compound  space group  system  functional  remark  result  experiment
K6OSeS  P-3m1  2 + 2 superlattice  HSE06+BSE  -  binding energy E_bind of the lowest momentum-direct exciton 0.768 eV; photon energy of the first optically allowed exciton resonance 2.155 eV  -
SrH2S2  -  ultrathin sheet  HSE06+BSE  -  binding energy E_bind of the lowest momentum-direct exciton 1.880 eV; photon energy of the first optically allowed exciton resonance 3.036 eV  -
A-La2O3  -  -  HSE06+BSE  doubtful  binding energy E_bind of the lowest momentum-direct exciton 0.479 eV; n_BSE(589 nm) 2.205  refractive index = 1.89 (at 2000 nm)
LuOBr  -  ultrathin sheet  HSE06+BSE  doubtful  binding energy E_bind of the lowest momentum-direct exciton 0.965 eV; photon energy of the first optically allowed exciton resonance 4.503 eV  -
VNbAl2O8  F-43m  1 + 1 superlattice  HSE06+BSE  -  binding energy E_bind of the lowest momentum-direct exciton 1.605 eV; photon energy of the first optically allowed exciton resonance 3.213 eV; n_BSE(589 nm) 2.114  -
ZnPbSeTe  -  ultrathin sheet  HSE06+BSE  -  binding energy E_bind of the lowest momentum-direct exciton 0.458 eV; photon energy of the first optically allowed exciton resonance 1.500 eV  -
RbHSO3  P-1  -  HSE06+BSE  -  binding energy E_bind of the lowest momentum-direct exciton 2.272 eV; photon energy of the first optically allowed exciton resonance 4.402 eV; n_BSE(589 nm) 1.678  -
Ta2LiNaO6  R3  1 + 1 superlattice  G0W0+BSE  -  binding energy E_bind of the lowest momentum-direct exciton 0.574 eV; photon energy of the first optically allowed exciton resonance 4.556 eV; n_BSE(589 nm) 2.261  -
rock-salt KBr  Fm-3m  -  G0W0+BSE  -  binding energy E_bind of the lowest momentum-direct exciton 0.867 eV; photon energy of the first optically allowed exciton resonance 6.525 eV; n_BSE(589 nm) 1.656  exciton binding energy = 0.7 eV (tightly bound (Frenkel) exciton), refractive index = 1.53 (infrared)
SnPbSe2  -  ultrathin sheet  HSE06+BSE  -  binding energy E_bind of the lowest momentum-direct exciton 0.404 eV; photon energy of the first optically allowed exciton resonance 1.138 eV  -
ScLuH2Br4  P-3m1  2 + 2 superlattice  HSE06+BSE  doubtful  binding energy E_bind of the lowest momentum-direct exciton 0.608 eV; photon energy of the first optically allowed exciton resonance 3.130 eV; n_BSE(589 nm) 2.387  -
GaAlSeS  -  sheet  HSE06+BSE  -  binding energy E_bind of the lowest momentum-direct exciton 0.601 eV; photon energy of the first optically allowed exciton resonance 2.634 eV  -